Computed values

crystal; system; method; remark; mean E_seg per solute from the lowest-energy site in bulk Mo, negative if bound [eV]
hydrogen at the asymmetric Σ75 (3 -4 0)/(2 -11 10) grain boundary with 52.2° misorientation in body-centered cubic molybdenum; lowest configuration found in the search, areal density 1.34 solute atoms/nm²; DFT (PBEsol); not checked against measurements; -0.96